First-principles data

Ti2C [#136], constrained to the Zr2C lattice; HSE; N(E) within ~0.2 eV of E_F 0.609 states/eV per atom
NbSi2 [#63]; AM05; N(E) within ~0.2 eV of E_F 0.425 states/eV per atom
TaNbP2 [Pmm2]; GGA-PBEsol; N(E) within ~0.2 eV of E_F 0.109 states/eV per atom; Hill-averaged shear modulus G_H 121.5 GPa; VRH Young's modulus 305.8 GPa; Hill-averaged Poisson ratio 0.259; longitudinal wave speed c_L in a polycrystal 6.442 km/s; aggregate shear-wave velocity V_S 3.675 km/s
Sc2AuIn [#123]; HSE; N(E) within ~0.2 eV of E_F 0.394 states/eV per atom